First-principles data

CaNaP in P-62m / PET-OMAD-S+D3(BJ) (machine-learned potential) / bulk modulus 49 GPa
GeSi2 in P3m1 / GFN1-xTB (tight binding) / bulk modulus 80 GPa
CaCuGaP2 in I-4m2 / PET-OMat-S (machine-learned potential) / bulk modulus 63 GPa
GaN3Sc2 in P-3m1 / PBE (remark: without LO-TO splitting) / highest zone-center phonon frequency 634 cm⁻¹